Within the bands' velocities (r2SCAN, with PBEsol's spin-orbit correction), HfNbC2 [R-3m] (spin-orbit: if heavy) is found to have an ω<sub>p</sub> (r2SCAN + SOC correction, if any) of 5.83 eV.
LuHfN2 [P4/mmm] (spin-orbit: if heavy) was studied in the bands' velocities (r2SCAN, with PBEsol's spin-orbit correction), where its ω<sub>p</sub> (r2SCAN + SOC correction, if any) equals 6.72 eV.
Within the bands' velocities (r2SCAN, with PBEsol's spin-orbit correction), PbSn<sub>3</sub>As<sub>4</sub> [Cmmm] (spin-orbit: if heavy) is found to have an ω<sub>p</sub> (r2SCAN + SOC correction, if any) of 6.77 eV.
KBaCu2Sb2 [P-3m1] (spin-orbit: if heavy) was studied in the bands' velocities (r2SCAN, with PBEsol's spin-orbit correction), where its ω<sub>p</sub> (r2SCAN + SOC correction, if any) equals 3.23 eV.
Within the bands' velocities (r2SCAN, with PBEsol's spin-orbit correction), W<sub>3</sub>Si<sub>2</sub> [I4/mmm] (spin-orbit: if heavy) is found to have an ω<sub>p</sub> (r2SCAN + SOC correction, if any) of 2.95 eV.
Within the bands' velocities (r2SCAN, with PBEsol's spin-orbit correction), La2In2BiSb3 [Pm] (spin-orbit: if heavy) is found to have an ω<sub>p</sub> (r2SCAN + SOC correction, if any) of 3.35 eV.
Within the bands' velocities (r2SCAN, with PBEsol's spin-orbit correction), Hf<sub>4</sub>Ru<sub>3</sub>CuSb<sub>4</sub> [P-43m] (spin-orbit: if heavy) is found to have an ω<sub>p</sub> (r2SCAN + SOC correction, if any) of 2.36 eV.
Within the bands' velocities (r2SCAN, with PBEsol's spin-orbit correction), Ge<sub>2</sub>Te<sub>3</sub> [P-3m1] (spin-orbit: if heavy) is found to have an ω<sub>p</sub> (r2SCAN + SOC correction, if any) of 4.29 eV.
Th<sub>4</sub>C<sub>3</sub>N [R-3m] (spin-orbit: if heavy) was studied in the bands' velocities (r2SCAN, with PBEsol's spin-orbit correction), where its ω<sub>p</sub> (r2SCAN + SOC correction, if any) equals 3.17 eV.
Ta<sub>3</sub>BC<sub>2</sub> [P-3m1] (spin-orbit: if heavy) was studied in the bands' velocities (r2SCAN, with PBEsol's spin-orbit correction), where its ω<sub>p</sub> (r2SCAN + SOC correction, if any) equals 6.56 eV.
Pt<sub>3</sub>Zn<sub>2</sub>Ga [Pmmm] (spin-orbit: if heavy) was studied in the bands' velocities (r2SCAN, with PBEsol's spin-orbit correction), where its ω<sub>p</sub> (r2SCAN + SOC correction, if any) equals 6.85 eV.
CaIn<sub>2</sub>Te<sub>3</sub> [P-3m1] (spin-orbit: if heavy) was studied in the bands' velocities (r2SCAN, with PBEsol's spin-orbit correction), where its ω<sub>p</sub> (r2SCAN + SOC correction, if any) equals 2.13 eV.
Th<sub>2</sub>CN [R-3m] (spin-orbit: if heavy) was studied in the bands' velocities (r2SCAN, with PBEsol's spin-orbit correction), where its ω<sub>p</sub> (r2SCAN + SOC correction, if any) equals 4.95 eV.
Within the bands' velocities (r2SCAN, with PBEsol's spin-orbit correction), PdPtBe<sub>4</sub> [F-43m] (spin-orbit: if heavy) is found to have an ω<sub>p</sub> (r2SCAN + SOC correction, if any) of 6.90 eV.
Within the bands' velocities (r2SCAN, with PBEsol's spin-orbit correction), HfTaMoTc [F-43m] (spin-orbit: if heavy) is found to have an ω<sub>p</sub> (r2SCAN + SOC correction, if any) of 7.29 eV.
Within the bands' velocities (r2SCAN, with PBEsol's spin-orbit correction), Zr<sub>4</sub>P<sub>3</sub>Te [P-6m2] (spin-orbit: if heavy) is found to have an ω<sub>p</sub> (r2SCAN + SOC correction, if any) of 3.62 eV.
Within the bands' velocities (r2SCAN, with PBEsol's spin-orbit correction), HfTi<sub>2</sub>N [Cmmm] (spin-orbit: if heavy) is found to have an ω<sub>p</sub> (r2SCAN + SOC correction, if any) of 3.55 eV.
Ta2ZnAl5 [P4/mmm] (spin-orbit: if heavy) was studied in the bands' velocities (r2SCAN, with PBEsol's spin-orbit correction), where its ω<sub>p</sub> (r2SCAN + SOC correction, if any) equals 2.68 eV.
MoSi2-type Hf<sub>2</sub>Cu [I4/mmm] (spin-orbit: if heavy) was studied in the bands' velocities (r2SCAN, with PBEsol's spin-orbit correction), where its ω<sub>p</sub> (r2SCAN + SOC correction, if any) equals 3.27 eV.
Within the bands' velocities (r2SCAN, with PBEsol's spin-orbit correction), TaMo<sub>3</sub> [P4/mmm] (spin-orbit: if heavy) is found to have an ω<sub>p</sub> (r2SCAN + SOC correction, if any) of 7.03 eV.
Within the bands' velocities (r2SCAN, with PBEsol's spin-orbit correction), TiSiTe [P4/nmm] (spin-orbit: if heavy) is found to have an ω<sub>p</sub> (r2SCAN + SOC correction, if any) of 2.94 eV.
Mo4P3Te2 [R3m] (spin-orbit: if heavy) was studied in the bands' velocities (r2SCAN, with PBEsol's spin-orbit correction), where its ω<sub>p</sub> (r2SCAN + SOC correction, if any) equals 2.98 eV.
TaSn2 [P6222] (spin-orbit: if heavy) was studied in the bands' velocities (r2SCAN, with PBEsol's spin-orbit correction), where its ω<sub>p</sub> (r2SCAN + SOC correction, if any) equals 2.98 eV.
Hf3C2N [Immm] (spin-orbit: if heavy) was studied in the bands' velocities (r2SCAN, with PBEsol's spin-orbit correction), where its ω<sub>p</sub> (r2SCAN + SOC correction, if any) equals 5.80 eV.
Within the bands' velocities (r2SCAN, with PBEsol's spin-orbit correction), ordered Hf<sub>0.5</sub>Ti<sub>0.5</sub>B [Pmc2<sub>1</sub>] (spin-orbit: if heavy) is found to have an ω<sub>p</sub> (r2SCAN + SOC correction, if any) of 4.43 eV.
Within the bands' velocities (r2SCAN, with PBEsol's spin-orbit correction), MgHg [Pm-3m] (spin-orbit: if heavy) is found to have an ω<sub>p</sub> (r2SCAN + SOC correction, if any) of 8.93 eV.
Sc<sub>3</sub>Pd<sub>2</sub>Au<sub>4</sub> [I4/mmm] (spin-orbit: if heavy) was studied in the bands' velocities (r2SCAN, with PBEsol's spin-orbit correction), where its ω<sub>p</sub> (r2SCAN + SOC correction, if any) equals 4.07 eV.
BiZr3Te2 [P-62m] (spin-orbit: if heavy) was studied in the bands' velocities (r2SCAN, with PBEsol's spin-orbit correction), where its ω<sub>p</sub> (r2SCAN + SOC correction, if any) equals 2.66 eV.
Within the bands' velocities (r2SCAN, with PBEsol's spin-orbit correction), In<sub>3</sub>Te<sub>4</sub> [R-3m] (spin-orbit: if heavy) is found to have an ω<sub>p</sub> (r2SCAN + SOC correction, if any) of 3.06 eV.
HfTi2B6 [P6/mmm] was studied in the bands' velocities (r2SCAN, with PBEsol's spin-orbit correction), where its ω<sub>p</sub> (r2SCAN + SOC correction, if any) equals 3.80 eV.
Hf<sub>4</sub>ZrAl<sub>3</sub>C<sub>7</sub> [P3m1] (spin-orbit: if heavy) was studied in the bands' velocities (r2SCAN, with PBEsol's spin-orbit correction), where its ω<sub>p</sub> (r2SCAN + SOC correction, if any) equals 2.94 eV.
Hf2CN [P4/mmm] was studied in the bands' velocities (r2SCAN, with PBEsol's spin-orbit correction), where its ω<sub>p</sub> (r2SCAN + SOC correction, if any) equals 6.57 eV.